First-principles data

ZrIn2Ga in I4/mmm, at 0.5 GPa
functional: hybrid DFT (HSE06)
average DOS within approximately ±0.2 eV of the Fermi level: 0.257 states/eV per atom
mean Fermi speed: 8.449 10⁵ m/s

Ta3Tl in P4/mmm
functional: HISS
average DOS within approximately ±0.2 eV of the Fermi level: 0.383 states/eV per atom
mean Fermi speed: 4.585 10⁵ m/s

tetragonal HfRh4Zn2Si in No. 123
functional: DFT-LDA
average DOS within approximately ±0.2 eV of the Fermi level: 0.214 states/eV per atom

Hf4SnC2Se in P-6m2
functional: DFT (PBEsol)
average DOS within approximately ±0.2 eV of the Fermi level: 0.324 states/eV per atom
Voigt–Reuss–Hill shear modulus: 104.9 GPa
E_Hill: 257.3 GPa
single-crystal elastic constant C11: 275.8 GPa
single-crystal elastic constant C12: 79.43 GPa
single-crystal elastic constant C13: 102.3 GPa

hexagonal TiCoGe in No. 189, (0001) biaxial strain, ε = +2.4%
functional: DFT (r2SCAN)
remark: doubtful: the cells may be in different spin or electronic states, so their differences needn't come from the stated change
average DOS within approximately ±0.2 eV of the Fermi level: 0.570 states/eV per atom
electron spin polarization in an energy window around E_F: -17.29 %
maximum spin magnetic moment on a single atom: 1.226 μ_B
elastic strain energy: -7.386 meV atom⁻¹
mean in-plane stress σ_∥ (positive = tensile): -1.001 GPa

tetragonal WPt3 in No. 139, under an applied pressure of 5 GPa
functional: WC
average DOS within approximately ±0.2 eV of the Fermi level: 0.683 states/eV per atom
mean Fermi speed: 4.257 10⁵ m/s

Co2In3 in P-3m1
functional: AM05+SOC
average DOS within approximately ±0.2 eV of the Fermi level: 0.998 states/eV per atom
maximum spin magnetic moment on a single atom: 0.417 μ_B
largest absolute orbital contribution to an atom's magnetic moment: 0.049 μ_B

hexagonal Ta3W2N5 in No. 187, lattice fixed to that of Ta3Nb2N5
functional: hybrid DFT (HSE06)
average DOS within approximately ±0.2 eV of the Fermi level: 0.279 states/eV per atom

trigonal Sn3S3Se2Te in No. 156
functional: rVV10+SOC
average DOS within approximately ±0.2 eV of the Fermi level: 0.462 states/eV per atom

hexagonal HfTiNS in No. 186
functional: hybrid DFT (HSE06)
average DOS within approximately ±0.2 eV of the Fermi level: 0.340 states/eV per atom

monoclinic Sn2TiSe6 in No. 12
functional: DFT-LDA
average DOS within approximately ±0.2 eV of the Fermi level: 0.392 states/eV per atom

LaZn2GaAl in Imm2
functional: AM05
average DOS within approximately ±0.2 eV of the Fermi level: 0.287 states/eV per atom